Q: What does harmonic transition-state theory on optB88-vdW//rev-vdW-DF2 give for the reaction CH3OH* → CH3O* + H* on Ir(211) precovered with 1.6 (Cp) per nm² (1.82 nm² cell) (remark: the same calculation in rev-vdW-DF2 missed its lab check on clean surfaces' barriers)?
A: The log10 of the forward rate constant in s⁻¹ at 200 °C is 9.2, the log10 of the forward rate constant in s⁻¹ at 300 °C is 9.9, the log10 of the forward rate constant in s⁻¹ at 400 °C is 10.3 and the lg(k_rev/s⁻¹) at 300 °C, site-normalised, unit coverages is 2.8.

Q: What does harmonic transition-state theory on optB88-vdW//rev-vdW-DF2 give for the reaction Ru(dmbd)(CO)3* → Ru(dmbd)(CO)2* + CO* on Ru(10-15) precovered with 11.8 H per nm² (1.69 nm² cell, dmbd: 2,3-dimethylbutadiene) (remark: the same calculation in rev-vdW-DF2 missed its lab check on clean surfaces' barriers; an adsorbed state may be short-lived; it may split as it lands; may be too fast, as any rise to the separated fragments isn't counted)?
A: The log10 of the forward rate constant in s⁻¹ at 200 °C is 10.4, the log10 of the forward rate constant in s⁻¹ at 300 °C is 10.7 and the log10 of the forward rate constant in s⁻¹ at 400 °C is 10.9.